First-principles data

TiNi2Sb (Fm-3m)
functional: SevenNet-0 (machine-learned potential)
E_form: -0.39 eV per atom

PdLa2As2 (P6_3/mmc)
functional: r2SCAN+rVV10
remark: doubtful: it includes the strain energy of another functional's geometry
E_form: -1.58 eV per atom

Ruddlesden–Popper Cd2K3F7
functional: WC
E_form: -2.45 eV per atom

AlMn2V3 (P4/mmm)
functional: PET-OMat-S (machine-learned potential)
E_form: -0.22 eV per atom

CoPd4Sn5 (P4/mmm)
functional: r²SCAN
remark: doubtful: it includes the strain energy of another functional's geometry
E_form: -0.14 eV per atom

BeCu2GeS4 (I-4)
functional: r²SCAN
E_form: -0.63 eV per atom

Sn3NbSe7Te (P3m1)
functional: r²SCAN
remark: doubtful: it includes the strain energy of another functional's geometry
E_form: -0.28 eV per atom

cubic tungsten carbide
functional: SCAN
E_form: 0.42 eV per atom
observed: WC (hexagonal, P-6m2): formation enthalpy = -38.1 kJ/mol (298 K, error above 10%)

TiMo3As8 (Pm)
functional: MS2
remark: doubtful: it includes the strain energy of another functional's geometry
E_form: -0.28 eV per atom

CrCu2Cs2Te4 (C2/m)
functional: LDA
remark: doubtful: it includes the strain energy of another functional's geometry
E_form: -0.41 eV per atom

Mn3Al2Si (Cmmm)
functional: r²SCAN
remark: doubtful: it relaxed to a cell whose proportions differ from the given one's by over 8%
E_form: -0.31 eV per atom

GaNi2Na (P6_3/mmc)
functional: SevenNet-l3i5 (machine-learned potential)
E_form: -0.12 eV per atom

Al4RhCo5WTi (Pmmm)
functional: MACE-MPA-0 (machine-learned potential)
E_form: -0.43 eV per atom

AlBN2 (R3m)
functional: PET-OMAD-S (machine-learned potential)
E_form: -1.06 eV per atom

Y2TiPd6 (P6/mmm)
functional: r²SCAN
remark: doubtful: it includes the strain energy of another functional's geometry
E_form: -0.53 eV per atom

Sn3PdNi3 (Cm)
functional: r2SCAN+rVV10
E_form: -0.17 eV per atom